r2SCAN molecular dynamics run on H-passivated Si(110) (one H per top-layer Si) after substitution of F for H at 7.2 nm⁻², recoil ejection of SiF from the surface, individual trajectory after a 8.874 eV surface-normal kick toward the vacuum on SiF as a whole, linked to the slab by 3 Si–Si bonds, its Si located 1.33 Å below the uppermost atom, 1.25 nm² cell at 0 K finished: SiF displacement along the outward normal at t = 8.79 fs = 0.52 Å, SiF displacement along the outward normal at t = 17.79 fs = 1.01 Å, SiF displacement along the outward normal at t = 29.79 fs = 1.56 Å, SiF displacement along the outward normal at t = 41.79 fs = 2.00 Å, SiF displacement along the outward normal at t = 59.79 fs = 2.54 Å, SiF displacement along the outward normal at t = 82.29 fs = 3.02 Å